Simulation summary

At the r2SCAN+U level, YTi3O6 [Ia-3] shows a volume of 11.9 Å³/atom.
According to r2SCAN+U+rVV10, Co3Pt4O8Cl6 [P-3, no. 147] has a density of 6.23 g/cm³ and an energy above competing phases of 78 meV/atom.
According to r²SCAN, ThCuSiTe [P4/nmm] has a magnetic moment of 0.00 μB/atom.
At the r2SCAN+U level, Cs2VO3 [Cmcm] shows a magnetic moment of 0.00 μB/atom.
According to r²SCAN, Sr20La7O26 [Fm-3m, no. 225] has a volume of 17.6 Å³/atom.
At the r2SCAN+rVV10 level, the (10-18) Pt2Se3S surface [P-3m1, no. 164] shows a surface energy of 0.89 J/m2.
According to r²SCAN, Be2SeS [P-4m2, no. 115] has a density of 3.38 g/cm³, an energy above competing phases of 16 meV/atom and a cohesive energy of 4.33 eV/atom.
At the r2SCAN+U level, Ni4TaNb4Sb3O24 [P-1, no. 2] shows a magnetic moment of 0.00 μB/atom.
According to r2SCAN+U, Ba2CuMoO6 [Cmc21] has a volume of 13.6 Å³/atom.
According to r²SCAN, the (101) LiMgGa surface [Pnma, no. 62] (remark: perhaps lowered by a distortion) has a surface energy of 0.78 J/m2.
At the HSE06 level, zinc oxide (ZnO) [P6_3mc, no. 186] shows a lattice thermal conductivity along a at 300 K by the Boltzmann equation in HSE06 of 42.86 W/(m K), a lattice thermal conductivity along b at 300 K by the Boltzmann equation in HSE06 of 42.86 W/(m K), a lattice thermal conductivity along c at 300 K by the Boltzmann equation in HSE06 of 42.00 W/(m K), a free path beyond which half of the heat is carried at 300 K by the Boltzmann equation in HSE06 of 142.4 nm, a mean lattice thermal conductivity with one isotope of each element at 300 K by the Boltzmann equation in HSE06 of 46.78 W/(m K) and a share of the heat-carrying phonons' scattering that is by four-phonon collisions at 300 K by the Boltzmann equation in HSE06 of 9.7 %. Experimentally, ZnO (wurtzite, P63mc) has a thermal conductivity of 60 W/(m K) (in the basal plane) and a thermal conductivity of 69 W/(m K) (along c).
According to r2SCAN with the coupling to phonons, Nb6SnAs [F4132] has a Sommerfeld coefficient γ in r2SCAN of 32.40 mJ/(mol K²).
At the r2SCAN+D4 level, 1T-germanium ditelluride shows a least plasma energy over polarisations of 3.53 eV, a ratio of the second-greatest to the greatest of the three principal plasma energies of 1, a share of sunlight that a flat surface absorbs of 46 %, a plasmonic quality −ε1/ε2 at 633 nm of 0.00, a reflectance at 633 nm of 41 % and a contrast of the reflectance between polarisations at 633 nm of 10 points.
At the r²SCAN level, Ti6Ru6AsP5 [P-62m, no. 189] shows a bulk modulus of 230 GPa.
According to r2SCAN+rVV10, the (001) LiThSb2 surface [I4/mmm, no. 139] has a surface energy of 0.91 J/m2.
According to r2SCAN+U, KYO2 [R-3m, no. 166] has a shear modulus of 54.9 GPa and a Young's modulus of 137 GPa.